First-principles data

* amorphous Si91Ca9 oxynitride with 29% N: r²SCAN+rVV10 (remark: a learned potential made the glass) harmonic heat capacity (100 K) 0.233 J/(g K), harmonic heat capacity (150 K) 0.384 J/(g K), harmonic heat capacity (200 K) 0.513 J/(g K), harmonic heat capacity (250 K) 0.623 J/(g K), harmonic heat capacity (300 K) 0.716 J/(g K), harmonic heat capacity (400 K) 0.857 J/(g K)
* amorphous (Zr0.67Ti0.17Hf0.16)O2: r2SCAN meta-GGA (remark: a learned potential made the glass) static dielectric constant 22.292
* amorphous Se-Te-As (34 at.% Te and 15 at.% As, balance Se): r²SCAN+rVV10 (remark: a learned potential made the glass) harmonic heat capacity (100 K) 0.202 J/(g K), harmonic heat capacity (150 K) 0.230 J/(g K), harmonic heat capacity (200 K) 0.243 J/(g K), harmonic heat capacity (250 K) 0.250 J/(g K), harmonic heat capacity (300 K) 0.253 J/(g K), harmonic heat capacity (400 K) 0.257 J/(g K)
* amorphous Ge6Se57Te37: r²SCAN+rVV10 (remark: a learned potential made the glass) harmonic heat capacity (100 K) 0.199 J/(g K), harmonic heat capacity (150 K) 0.226 J/(g K), harmonic heat capacity (200 K) 0.239 J/(g K), harmonic heat capacity (250 K) 0.245 J/(g K), harmonic heat capacity (300 K) 0.249 J/(g K), harmonic heat capacity (400 K) 0.253 J/(g K)